SiO2(101) (α-cristobalite, 4.9 single silanols/nm²), band of the antisymmetric deformation of CH3 bonded to O (2 modes per cell) at the reacting site after the step O-H* + Hf(MeCp)2Me(OMe) → O-Hf(MeCp)Me(OMe)* + MeCpH, 1.6 nm² supercell | r2SCAN+rVV10 (remark: not checked against measurements; the product may have lower forms) | IR intensity per cell with the field normal to the surface 2.4 km/mol